{"compound": "Nb3CN2", "space_group": "P21", "system": "(010) surface, 15.6 Å film", "method": "DFT-HSE06", "remark": "doubtful: it includes the strain energy of another functional's geometry", "surface energy [J/m2]": 2.46}
{"compound": "orthorhombic Au3Sb2(010) surface", "space_group": "Ibam", "system": "11.3 Å film", "method": "DFT (LDA)", "remark": "doubtful: it includes the strain energy of another functional's geometry", "surface energy [J/m2]": 0.75}
{"compound": "monoclinic Ti4AlSb(110) surface", "space_group": "C2/m", "system": "10.2 Å film", "method": "DFT-HSE06", "remark": "doubtful: it includes the strain energy of another functional's geometry", "surface energy [J/m2]": 2.12}
{"compound": "tetragonal BaMg2AgSi(100) surface", "space_group": "I4mm", "system": "9.1 Å film", "method": "DFT-HSE06", "remark": "doubtful: it includes the strain energy of another functional's geometry", "surface energy [J/m2]": 0.80}
{"compound": "Ba4Rh2AuZn", "space_group": "P-6m2", "system": "(11-20) surface, 6.8 Å film", "method": "DFT (LDA)", "remark": "doubtful: it includes the strain energy of another functional's geometry", "surface energy [J/m2]": 0.88}
{"compound": "tetragonal Ni3In(100) surface", "space_group": "I4/mmm", "system": "3.8 Å film", "method": "DFT-PBEsol", "surface energy [J/m2]": 1.75}
{"compound": "MgCd3STe3", "space_group": "P3m1", "system": "(11-20) surface, 11.1 Å film", "method": "DFT (LDA)", "remark": "doubtful: it includes the strain energy of another functional's geometry", "surface energy [J/m2]": 0.37}
{"compound": "RaO", "space_group": "P63/mmc", "system": "(11-20) surface, 15.5 Å film", "method": "DFT-r2SCAN", "surface energy [J/m2]": 0.57}